crystal & space group & system & theory & remark & result \\
\hline
Hf3Nb2Mo3C4 & P3m1, #156 & - & r²SCAN & - & mean density of states in a window of roughly ±0.4 eV centred on E_F 0.675 states/eV per atom \\
InGa3Al2As6 & C2 & (100) surface, 6.1 Å film & HISS+SOC & - & conduction band minimum below the vacuum level 4.7 eV \\
CuBiSF2(110) surface & Cmcm, #63 & slab thickness = 14.7 Å & r²SCAN & - & conduction band minimum below the vacuum level 3.5 eV \\
Ti2Mo3 & R-3m, #166 & - & HSE06 & - & mean density of states in a window of roughly ±0.4 eV centred on E_F 0.811 states/eV per atom \\
In2S3 & I41/amd & Ge substituting for In (site 1 of 3), 1 in 16 & HSE06 & doubtful: it includes the strain energy of another functional's geometry & substitution energy E_sub 1.9 eV \\
Pt5Se7Te3 & Cm, #8 & - & r2SCAN+D3(BJ) & - & average layer-to-layer distance 5.147 Å \\
Y6Rh5Cu & Cmmm & (010) surface, 7.2 Å film & r2SCAN+SOC & - & E_vac − E_F 3.6 eV \\
Ti2TaZn6 & P6/mmm & - & PBEsol & - & ΔH_f -0.1 eV per atom \\